First-principles data

Task: estimate the binary-encounter-Bethe (BEB) theory on G0W0 levels//ωB97X-D3(BJ) result for gaseous AlCl2(NH3) (name: amminedichloroaluminium) (remark: not checked against measurements).
Answer: electron energy at the peak of the ionization cross section 64 eV

Task: estimate the binary-encounter-Bethe (BEB) theory on Hartree-Fock orbitals with an ωB97M-V threshold result for gaseous SePh2 (name: diphenylselenium) (remark: not checked against measurements).
Answer: electron energy at the peak of the ionization cross section 71 eV

Task: estimate the binary-encounter-Bethe (BEB) theory on G0W0 levels//ωB97X-D3(BJ) result for gaseous In(SiH3)2 (name: bis(silyl)indium) (remark: not checked against measurements).
Answer: electron energy at the peak of the ionization cross section 58 eV

Q: What does binary-encounter-Bethe (BEB) theory on G0W0 levels//ωB97X-D3(BJ) give for gaseous SiMe(OMe)3 (name: trimethoxy(methyl)silane) (remark: not checked against measurements)?
A: The electron energy at the peak of the ionization cross section is 80 eV.

Task: estimate the binary-encounter-Bethe (BEB) theory on G0W0 levels//ωB97X-D3(BJ) result for gaseous SnMe2Et (name: ethyldimethyltin) (remark: not checked against measurements).
Answer: electron energy at the peak of the ionization cross section 64 eV

Task: estimate the binary-encounter-Bethe (BEB) theory on G0W0 levels//ωB97X-D3(BJ) result for gaseous SO2I2 (name: diiododioxosulfur) (remark: not checked against measurements).
Answer: electron energy at the peak of the ionization cross section 68 eV

Q: What does binary-encounter-Bethe (BEB) theory on G0W0 levels//ωB97X-D3(BJ) give for gaseous InMe(OMe)2 (name: dimethoxo(methyl)indium) (remark: not checked against measurements)?
A: The electron energy at the peak of the ionization cross section is 81 eV.

Q: What does binary-encounter-Bethe (BEB) theory on G0W0 levels//ωB97X-D3(BJ) give for gaseous BCl2(iPr-amd) (name: dichloro(N,N'-diisopropylacetamidinato)borane) (remark: not checked against measurements)?
A: The electron energy at the peak of the ionization cross section is 72 eV.

Q: What does binary-encounter-Bethe (BEB) theory on G0W0 levels//ωB97X-D3(BJ) give for gaseous SiCl3(O2CH) (name: trichloro(formato)silane) (remark: not checked against measurements)?
A: The electron energy at the peak of the ionization cross section is 78 eV.

Task: estimate the binary-encounter-Bethe (BEB) theory on G0W0 levels//ωB97X-D3(BJ) result for gaseous HCO (name: formyl radical) (remark: not checked against measurements).
Answer: electron energy at the peak of the ionization cross section 90 eV

Task: estimate the binary-encounter-Bethe (BEB) theory on G0W0 levels//ωB97X-D3(BJ) result for gaseous As(OH)3 (name: trihydroxyarsine) (remark: not checked against measurements).
Answer: electron energy at the peak of the ionization cross section 86 eV

Q: What does binary-encounter-Bethe (BEB) theory on G0W0 levels//ωB97X-D3(BJ) give for gaseous GaMe3(thf) (name: trimethyl(tetrahydrofuran)gallium) (remark: not checked against measurements)?
A: The electron energy at the peak of the ionization cross section is 75 eV.